DFT results

Q: What does r2SCAN meta-GGA give for Be at the Ti position in cubic SrTiO3 (Pm-3m)?
A: The distance from the Be atom to its nearest neighbour, O (charge +2) is 1.59 Å, the displacement of the Be atom from the lattice site (charge +2) is 0.77 Å, the distance from the Be atom to its nearest neighbour, O (charge -2) is 1.63 Å and the displacement of the Be atom from the lattice site (charge -2) is 0.61 Å.

Task: estimate the DD-RSH-CAM result for Be on Zr's site in PbZrO3 (Pbam) (remark: this charge state isn't settled).
Answer: distance from the Be atom to its nearest neighbour, O (charge 0) 1.54 Å, displacement of the Be atom from the lattice site (charge 0) 1.10 Å, distance from the Be atom to its nearest neighbour, O (charge -1) 1.54 Å, displacement of the Be atom from the lattice site (charge -1) 1.08 Å, distance from the Be atom to its nearest neighbour, O (charge -2) 1.56 Å and displacement of the Be atom from the lattice site (charge -2) 1.05 Å